Calculated properties

B on In's site in bixbyite In2O3 [Ia-3] (C2-symmetric In site, charge +3, 1 unpaired electron, B relaxed off the site) was studied in PBEsol (partly with r²SCAN force constants) + T-matrix (remark: not checked against measurements; the defect's scattering is probably a little low; a charged defect's resonance can depend on the cell's size; leaves out scattering by the defect's spin or reorientation; rough, as an atom is too loosely held to be harmonic), where its lowest resonant phonon-scattering frequency (sharp or broad, from the scattering phase shifts) equals 1.8 THz.
The reaction S-H* + Si2Cl6 → S-Si(SiCl3)Cl2* + HCl (first ligand exchange; SiCl3 = trichlorosilyl) on zinc-blende ZnS(110) with 1 ML of H2S (one per surface Zn), one third dissociated to SH + H (surface supercell of 1.22 nm²) was studied in RPBE//r²SCAN+rVV10 (remark: not checked against measurements; the reference surface relaxed to a lower form), where its adsorption energy before reaction (negative if bound) equals 0.48 eV, its reaction energy (from the separated reactants to the separated products) equals 0.61 eV, its reaction energy (from the separated reactants to the separated products, at the best site found) equals 0.42 eV, its reaction energy (from the separated reactants to the adsorbed products, before desorption) equals 0.82 eV and its desorption energy of the gaseous product equals -0.20 eV.
the reaction AlH2(Cp)* → AlH2* + (Cp)* on Al/Cu-terminated η2-CuAl(001) (axes b < c < a) was studied in harmonic transition-state theory on r²SCAN+rVV10//rev-vdW-DF2 (remark: the same calculation in rev-vdW-DF2 missed its lab check on barriers; the saddle has no imaginary mode on a rigid slab), where its log10 of the forward rate constant in s⁻¹ (200 °C) equals 5.6, its log10 of the forward rate constant in s⁻¹ (300 °C) equals 6.7, its log10 of the forward rate constant in s⁻¹ (400 °C) equals 7.5, its log10 of the backward rate constant in s⁻¹ (300 °C, per site at unit coverages) equals 6.4 and its log10 of the reaction probability per collision from the gas (300 °C) equals 0.0.
Within harmonic transition-state theory on r²SCAN+rVV10//rev-vdW-DF2, the reaction TiCpCl3* + H* → TiCpCl2* + HCl* on Al-terminated Al3Ti(110) precovered with 17.1 H per nm² (A = 1.4 nm²) (remark: the same calculation in rev-vdW-DF2 missed its lab check on clean surfaces' barriers; the layer rearranges into a higher form than its reference, and a lower one may exist; the search may have missed a lower arrangement of the layer; may be too fast, as any rise to the separated fragments isn't counted) is found to have a log10 of the forward rate constant in s⁻¹ (200 °C, per site at unit coverages) of -15.5, a log10 of the forward rate constant in s⁻¹ (300 °C, per site at unit coverages) of -10.4 and a log10 of the forward rate constant in s⁻¹ (400 °C, per site at unit coverages) of -6.8.
Within HSE, a single oxygen vacancy near the interface between (100)-oriented orthorhombic Hf0.5Zr0.5O2 and the amorphous Al2O3 beneath it (2.3 Å from interface 1 in a-Al2O3, coordinated by 3 Al) (remark: one site in one model; a metastable level; a lower structure may be missing; this method missed its lab check; includes rebonding) is found to have a vertical level above valence band of orthorhombic Hf0.5Zr0.5O2 (charge +1 to +2) of 1.78 eV, a relaxation energy after the vertical transition (charge +1 to +2) of 2.81 eV and a mass-weighted displacement ΔQ between the charge states (+2/+1) of 7.9 amu^½ Å.
the aqueous conversion of [Hf(C6H4NO2)(OH)(H2O)5]²⁺ (dodecahedral, singlet, ligand bound by 1 carboxyl O and 1 ring N) to [Hf(C6H4NO2)(OH)(H2O)4]²⁺ (pentagonal bipyramidal, singlet, ligand bound by 1 carboxyl O and 1 ring N) (balanced by liquid water; ligand, in any protonation state: picolinate) was studied in r²SCAN-D4/SMD//B3LYP-D4 with no outer waters (remark: not checked against measurements), where its standard Gibbs energy change at 25 °C equals -1.3 kJ/mol.
Sc-doped rocksalt Zn0.67Mg0.33O with Sc on 4.17% of cation sites and charge-compensating cation vacancies on 2.08% (cell and ions relaxed to zero stress, single Zn29Mg16Sc2O48 SQS cell) was studied in GGA-PBEsol (remark: not checked against measurements), where its lattice constant a equals 4.255 Å.
Within r²SCAN+rVV10, a surface Si atom (bonded to 4 Ni and Si, and to N of the adsorbate; 0.1 Å above the adsorbate-free surface's top heavy atom) beside intact adsorbed SiH2(NEt2)2 on clean NiSi(010) (Pnma setting, b the shortest axis) (surface concentration Γ = 0.44 nm⁻²) (remark: the thin slab distorts; the surface is metastable, as it has a lower form) is found to have a shortest bond length Si-Ni of 2.31 Å, a longest bond length Si-Ni of 2.63 Å, a bond length Si-Si of 2.47 Å and a bond length Si-N (to the adsorbate) of 1.95 Å.
Within optB88-vdW//rev-vdW-DF2, NO/Mo(110) with 2.3 EtCp nm⁻² preadsorbed (A = 1.75 nm²) (remark: the same calculation in rev-vdW-DF2 missed its lab check on clean surfaces) is found to have an adsorption energy (negative if bound) of -3.74 eV.
the metathesis reaction MoH(O)2Cl + AlH3 → MoH2(O)2 + AlH2Cl in the gas phase was studied in ωB97M-V on a saddle from the learned potential OrbMol-v2 (remark: not checked against measurements; DFT didn't confirm this saddle), where its transition-state electronic energy relative to the separated reactants (singlet path, step 2 of 2) equals -130.5 kJ/mol.
Zn at the Σ9 (111)/(-1-15)[1-10] asymmetric tilt grain boundary in fcc Cu (one solute atom per 1.00 nm²) was studied in RPBE (remark: the same calculation in r2SCAN missed its lab check), where its segregation energy from a substitutional site in bulk Cu (negative if bound) (most stable site) equals -0.11 eV.
A Cl–Cl defect pair (Cl_O–Cl_O) in sapphire (aluminum oxide) (most favourable atomic arrangement for each defect charge) was studied in r²SCAN (remark: not checked against measurements), where its lowest principal value of the elastic dipole (positive if it expands the crystal) (charge 0) equals 39.0 eV, its middle principal value of the elastic dipole (positive if it expands the crystal) (charge 0) equals 56.6 eV and its highest principal value of the elastic dipole (positive if it expands the crystal) (charge 0) equals 58.9 eV.